DFT results

Within isotropic Eliashberg theory in r²SCAN, La3S4 (I-43d) (spin-orbit: if heavy) is found to have a superconducting T_c within the isotropic approximation to Eliashberg theory of 16.7 K. As measured, La3S4 (I-43d) has a superconducting temperature of 8.25 K (6.5e+21 carriers per cm³). AgTmTe2 (No. 113) (carriers: holes) was studied in a model fitted to full electron-phonon transport (PBEsol, on bands fitted to HSE06's), where its optimal orientation-averaged p-type S²σ from a model fitted to full e-ph matrix elements equals 6.4 μW/(cm K²).